With HSE06, we obtain for AsCrSe (P213, #198) a magnetic moment of 1.00 μB/atom.
Calculations on a (001)-oriented Mo6NbTa5 surface (Immm, #71) (slab thickness = 13.5 Å) with HSE06 yield a work function of 4.70 eV.
With PBEsol, we obtain for gallium replacing tellurium (GaTe) in cesium tellurite (P3, #143) (on 1 of 6 sublattice sites) a net spin moment of the cell of 1 μB and a largest spin moment on one atom of 0.254 μB.
Calculations on a 2D sheet of I2S2Zr (C2/m, #12) (2-layer) with r2SCAN+D3(BJ)-ATM yield an electron affinity of 4.59 eV.
With HSE06, we obtain for FeSn2Zr6 (P-62m, #189) a formation energy of -0.30 eV/atom.
Calculations on a (110)-oriented C5HfTa3W surface (I4mm, #107) (slab thickness = 6.7 Å) with PBEsol yield a surface energy of 1.68 J/m2.
With HSE06, we obtain for Si substituting for Co in C15 TiCo2 (Fd-3m) (1 in 16) a density of states within about 0.4 eV of the Fermi level of 0.839 states/eV per atom.
With HSE06, we obtain for a (100)-oriented Cd2S4SeZn3 surface (Imm2, #44) (slab thickness = 3.9 Å) a theoretical smallest direct gap of 3.311 eV.
With CHGNet 0.3.0 (machine-learned potential), we obtain for the (100) surface of NdSF (P4/nmm) (3.9 Å film) a surface energy of 0.51 J/m2.
Calculations on a neutral selenium vacancy (VSe) (site 1 of 2) in As2Sc6Se3Si (C2/m, #12) (relative to the pure elements, supercell of 36 atoms) with BEEF-vdW (remark: doubtful: it includes the strain energy of another functional's geometry) yield a formation energy of 3.92 eV.
Calculations on a neutral zinc vacancy (VZn) (site 2 of 2) in Au6CaZn6 (C2/m, #12) (relative to the pure elements, supercell of 26 atoms) with PBEsol yield a formation energy of 0.87 eV.
Calculations on CaCu2O3 (Pmmn) with SG4 yield a density of states within about 0.4 eV of the Fermi level of 0.288 states/eV per atom.